First-principles data

Nb₂CN (R3̄m, #166), neutral C-on-N antisite, 28-atom cell, μi = μi(pure element) by PET-OMAD-S (machine-learned potential) => formation energy E_f 1.35 eV
In₃Ga₂P₂As₃ (R3m, #160), neutral P-on-Ga antisite (next to 4 As), 30-atom cell, μi = μi(pure element) by MACE-MPA-0 (machine-learned potential) => formation energy E_f 2.01 eV
ordered WS₁.₂₅Se₀.₇₅ (Pm, #6), neutral S vacancy (site 2 of 5), 24-atom cell, μi = μi(pure element) by PBE+D3(BJ) => formation energy E_f 3.70 eV
Ta₂Si (I4/mcm, #140), neutral Ta vacancy, tantalum-rich, 24 atoms/cell by PET-MAD-S 1.6 (machine-learned potential) => formation energy E_f 3.04 eV